First-principles data

BeGeS3 (space group R3m) / PBE+D3(BJ) / mass per unit volume 3.179 g/cc / mean nearest-neighbor separation 2.240 Å / lattice parameter along the a axis 3.422 Å / length of lattice vector c 27.48 Å / average nearest-neighbor distance at the 3-coordinate Be site 1.976 Å
ordered InP0.25As0.75 (space group I-42m) / DFT (PBE) / mass per unit volume 5.153 g/cc / mean nearest-neighbor separation 2.627 Å / lattice parameter along the a axis 6.131 Å / length of lattice vector c 12.26 Å / average nearest-neighbor distance at the 4-coordinate In site 2.655 Å
CaHgSn2 (space group P4/mmm) / DFT (PBE) / mass per unit volume 7.498 g/cc / mean nearest-neighbor separation 3.332 Å / lattice parameter along the a axis 4.712 Å / length of lattice vector c 4.770 Å / average nearest-neighbor distance at the 12-coordinate Hg site 3.345 Å
CaMnO3 (calcium manganite) (space group Pnma), spins alternating (010) planes / r2SCAN meta-GGA / mass per unit volume 4.599 g/cc / mean nearest-neighbor separation 1.984 Å
Ag2TeO3 (silver tellurite) (space group Pma2) / rVV10 / mass per unit volume 6.705 g/cc / mean nearest-neighbor separation 2.067 Å / lattice parameter along the a axis 10.65 Å / lattice parameter b 5.108 Å / length of lattice vector c 3.564 Å / mean distance between the Ag site and its first-shell neighbors 2.295 Å
SnSeTe (space group Pm) / PBE+D3(BJ) / mass per unit volume 6.484 g/cc / mean nearest-neighbor separation 2.832 Å / lattice parameter along the a axis 6.927 Å / lattice parameter b 3.994 Å / length of lattice vector c 12.24 Å / conventional unit-cell parameter β 100.4 °
cubic spinel zinc indate / DFT-LDA / mass per unit volume 6.897 g/cc / mean nearest-neighbor separation 2.044 Å / lattice parameter along the a axis 8.843 Å / average nearest-neighbor distance at the 6-coordinate In site 2.165 Å
ordered AlSe0.5S0.5 (space group P-3m1) / PBE+D3(BJ) / mass per unit volume 2.984 g/cc / mean nearest-neighbor separation 2.382 Å / lattice parameter along the a axis 3.638 Å / length of lattice vector c 16.03 Å / average nearest-neighbor distance at the 4-coordinate Al site 2.429 Å
V4GaTe8 (space group F-43m) / r2SCAN meta-GGA / mass per unit volume 6.195 g/cc / mean nearest-neighbor separation 2.662 Å / lattice parameter along the a axis 11.15 Å / mean distance between the Te site and its first-shell neighbors 2.756 Å
Ti4C3N (space group Pm-3m), +1.6% biaxial strain in the (001) plane / DFT (PBEsol) / mass per unit volume 5.022 g/cc / mean nearest-neighbor separation 2.121 Å / shortest N nearest-neighbour distance 2.121 Å / maximum first-shell N–neighbour separation r_max 2.170 Å / strain perpendicular to the (001) plane -0.677 %
ordered Pt2Ge0.5Si0.5 (space group P-6m2) / DFT (PBE) / mass per unit volume 15.64 g/cc / mean nearest-neighbor separation 2.549 Å / lattice parameter along the a axis 4.159 Å / length of lattice vector c 6.246 Å / mean distance between the Pt site and its first-shell neighbors 2.813 Å
PtZnSi (space group F-43m) / r2SCAN meta-GGA / mass per unit volume 9.773 g/cc / mean nearest-neighbor separation 2.516 Å / lattice parameter along the a axis 5.810 Å / average nearest-neighbor distance at the 4-coordinate Zn site 2.516 Å
Rh5CoAl6 (space group Cmmm) / DFT (PBE) / mass per unit volume 7.689 g/cc / mean nearest-neighbor separation 2.556 Å / lattice parameter along the a axis 4.214 Å / lattice parameter b 12.65 Å / length of lattice vector c 5.958 Å / average nearest-neighbor distance at the 8-coordinate Rh site 2.587 Å
BaCaHf2O6 (space group Pmm2) / r2SCAN meta-GGA / mass per unit volume 7.450 g/cc / mean nearest-neighbor separation 2.166 Å / lattice parameter along the a axis 4.117 Å / lattice parameter b 8.217 Å / length of lattice vector c 4.153 Å / average nearest-neighbor distance at the 4-coordinate Ca site 2.475 Å
Al4TeSe2S (space group P3m1) / PBE+D3(BJ) / mass per unit volume 3.515 g/cc / mean nearest-neighbor separation 2.474 Å / lattice parameter along the a axis 3.773 Å / average nearest-neighbor distance at the 4-coordinate Al site 2.499 Å
Ta3Co3GeSi2 (space group P-6) / DFT-LDA / mass per unit volume 12.05 g/cc / mean nearest-neighbor separation 2.408 Å / lattice parameter along the a axis 6.115 Å / length of lattice vector c 3.609 Å / average nearest-neighbor distance at the 15-coordinate Ta site 2.835 Å
NaAgO (space group F-43m) / DFT (PBEsol) / mass per unit volume 5.600 g/cc / mean nearest-neighbor separation 2.418 Å / lattice parameter along the a axis 5.585 Å / shortest interatomic distance involving Ag 2.418 Å
Hg6SeTe5 (space group P2/m) / r2SCAN meta-GGA / mass per unit volume 9.067 g/cc / mean nearest-neighbor separation 2.822 Å / lattice parameter along the a axis 7.952 Å / lattice parameter b 4.213 Å / length of lattice vector c 10.50 Å / conventional unit-cell parameter β 91.98 °
PbGe2S3 (space group Immm) / r2SCAN meta-GGA / mass per unit volume 5.625 g/cc / mean nearest-neighbor separation 2.705 Å / lattice parameter along the a axis 3.927 Å / lattice parameter b 5.633 Å / length of lattice vector c 11.97 Å / average nearest-neighbor distance at the 6-coordinate S site 2.809 Å
Cd2CrMoO8 (space group I-4m2) / r2SCAN meta-GGA (remark: doubtful) / mass per unit volume 5.040 g/cc / mean nearest-neighbor separation 1.806 Å / lattice parameter along the a axis 7.097 Å / length of lattice vector c 6.551 Å / average nearest-neighbor distance at the 8-coordinate Cd site 2.444 Å
ordered SiS0.5Se1.5 (space group C2) / DFT (PBEsol) / mass per unit volume 3.667 g/cc / mean nearest-neighbor separation 2.232 Å / lattice parameter along the a axis 8.107 Å / lattice parameter b 8.960 Å / length of lattice vector c 8.109 Å / conventional unit-cell parameter β 91.06 °
Pb2TiSiO6 (space group Fm-3m) / DFT (PBEsol) / mass per unit volume 8.818 g/cc / mean nearest-neighbor separation 2.014 Å / lattice parameter along the a axis 7.616 Å / average nearest-neighbor distance at the 6-coordinate Si site 1.825 Å
Co2RuSi6 (space group P-3m1) / DFT-LDA / mass per unit volume 5.481 g/cc / mean nearest-neighbor separation 2.277 Å / lattice parameter along the a axis 3.757 Å / length of lattice vector c 9.605 Å / average nearest-neighbor distance at the 8-coordinate Ru site 2.438 Å
SnHg3Se3Te (space group Pm) / rev-vdW-DF2 / mass per unit volume 7.630 g/cc / mean nearest-neighbor separation 2.715 Å / lattice parameter along the a axis 4.876 Å / lattice parameter b 4.459 Å / length of lattice vector c 10.86 Å / conventional unit-cell parameter β 90.24 °
CoGe (space group P63/mmc) / DFT (PBEsol) / mass per unit volume 8.230 g/cc / mean nearest-neighbor separation 2.375 Å / lattice parameter along the a axis 3.484 Å / length of lattice vector c 5.051 Å / shortest interatomic distance involving Co 2.375 Å; vs expt.: CoGe (Ni3Sn4 type, C2/m): density = 8.24 g/cm³ (pycnometric)
Fe5Pd (space group P-3m1) / DFT (PBE) / mass per unit volume 8.391 g/cc / mean nearest-neighbor separation 2.541 Å / lattice parameter along the a axis 2.673 Å / length of lattice vector c 12.33 Å / average nearest-neighbor distance at the 12-coordinate Pd site 2.675 Å
Ni3O4 spinel / DFT (PBEsol) / mass per unit volume 6.201 g/cc / mean nearest-neighbor separation 1.891 Å / lattice parameter along the a axis 8.012 Å / mean distance between the Ni site and its first-shell neighbors 1.913 Å
Ge3As4 (space group I-43d), +0.8% biaxial strain in the (001) plane / DFT (PBEsol) / mass per unit volume 5.559 g/cc / mean nearest-neighbor separation 2.477 Å / shortest Ge nearest-neighbour distance 2.477 Å / maximum first-shell Ge–neighbour separation r_max 2.480 Å / strain perpendicular to the (001) plane -1.551 %
MnTe (manganese telluride) (space group P6_3/mmc) / DFT (PBEsol) (remark: not the ground state; doubtful) / mass per unit volume 7.533 g/cc / mean nearest-neighbor separation 2.740 Å / lattice parameter along the a axis 4.096 Å / length of lattice vector c 5.539 Å / average nearest-neighbor distance at the 6-coordinate Te site 2.740 Å; vs expt.: MnTe (α, NiAs type, P63/mmc): density = 6.062 g/cm³ (298 K, X-ray unit cell volume)
PbSnS3 (space group R3m) / DFT (PBE) / mass per unit volume 4.971 g/cc / mean nearest-neighbor separation 2.642 Å / lattice parameter along the a axis 3.794 Å / length of lattice vector c 33.94 Å / average nearest-neighbor distance at the 6-coordinate Pb site 3.232 Å; vs expt.: PbSnS3 (orthorhombic, Pnma): density = 5.96 g/cm³
SrBeTiPb2 (space group P4/nmm), +1.5% biaxial strain in the (001) plane / DFT (PBE) / mass per unit volume 7.378 g/cc / mean nearest-neighbor separation 2.873 Å / maximum first-shell Pb–neighbour separation r_max 2.742 Å
cubic cesium germanium tribromide (space group Pm-3m) / DFT (PBE) / mass per unit volume 4.158 g/cc / mean nearest-neighbor separation 3.045 Å / lattice parameter along the a axis 5.623 Å / average nearest-neighbor distance at the 6-coordinate Ge site 2.812 Å